Simulation summary

B1 magnesium oxide, substitutional As impurity at the O site (As$_{\mathrm{O}}$), charge +1, 2 unpaired electrons
functional: DFT-PBEsol
on-site force constant of As (softest direction): 15.0 eV/Å²
on-site force constant of As (intermediate direction): 15.2 eV/Å²
on-site force constant of As (stiffest direction): 20.3 eV/Å²